Calculated properties

Formula	Symmetry	Case	Functional	Remark	Result	lab value
Ga$_2$ZnCuRh$_4$	P4/mmm	-	r²SCAN	-	a 4.213 Å; c 5.950 Å	-
CrNi7	P-6m2	Cu substituting for Ni (site 1 of 3), 1 in 21	GGA-PBEsol	-	a 4.922 Å; c 3.993 Å; doped-site bond distance d$_{avg}$, averaged over the 12 nearest neighbours 2.464 Å; volume change per atom 0.288 %	-
zinc metasilicate (ZnSiO$_3$)	Amm2	-	HSE	-	a 2.885 Å; b lattice parameter 5.433 Å; c 8.367 Å; ρ$_{calc}$ 3.582 g/cc; avg. NN distance r$_{NN}$ 1.698 Å; average distance between Si and its 4 nearest neighbours 1.649 Å	ZnSiO3 (ilmenite, R-3): density = 5.253 g/cm³ (X-ray density, powder X-ray diffraction)
NbFePb$_2$O$_6$	I4/mmm	substitutional Bi on the Pb site (BiPb), 1 of 6 replaced	GGA-PBEsol	not the ground state	a 5.640 Å; c 7.951 Å; doped-site bond distance d$_{avg}$, averaged over the 12 nearest neighbours 2.744 Å; volume change per atom 0.247 %	-
Y2GaSn2	C2/m	-	r²SCAN	-	a 8.047 Å; b lattice parameter 8.952 Å; c 4.132 Å; ρ$_{calc}$ 6.308 g/cc; avg. NN distance r$_{NN}$ 2.985 Å; average distance between Sn and its 9 nearest neighbours 3.104 Å	-
Cu$_5$Ni$_3$Pt$_2$	P$\bar{6}$m2	substitutional Au on the Pt site (AuPt), 25% Au substitution	GGA-PBEsol	-	a 2.600 Å; c 20.78 Å; doped-site bond distance d$_{avg}$, averaged over the 12 nearest neighbours 2.676 Å; volume change per atom 0.900 %	-
palmierite-type Ba3Nb2O8	R-3m	Ce substituting for Nb, 1 in 4	GGA-PBEsol	-	a 6.052 Å; c 21.41 Å; doped-site bond distance d$_{avg}$, averaged over the 4 nearest neighbours 2.041 Å; volume change per atom 2.525 %	-
Al$_3$Sc$_4$N$_7$	Cm	substitutional O on the N site (ON) (site 4 of 7), 1 of 21 replaced	r²SCAN	-	a 10.11 Å; b lattice parameter 3.045 Å; c 9.220 Å; doped-site bond distance d$_{avg}$, averaged over the 6 nearest neighbours 2.229 Å; volume change per atom -0.275 %	-
GaV$_2$Ta	P4/mmm	-	r²SCAN	-	a 3.204 Å; c 5.747 Å	-
ZrSnSSe3	P1	-	rVV10	-	a 3.823 Å; b lattice parameter 6.752 Å; c 7.159 Å; ρ$_{calc}$ 5.077 g/cc; avg. NN distance r$_{NN}$ 2.656 Å; average distance between Sn and its 6 nearest neighbours 2.750 Å	-
NbHf$_4$C$_2$N$_3$	Cm	-	r²SCAN	-	a 10.19 Å; b lattice parameter 4.536 Å; c 7.196 Å	-
Ir4Rh5Ni	P4/mmm	-	r²SCAN	-	a 2.694 Å; c 18.80 Å; ρ$_{calc}$ 16.34 g/cc; avg. NN distance r$_{NN}$ 2.660 Å; smallest interatomic separation 2.594 Å	-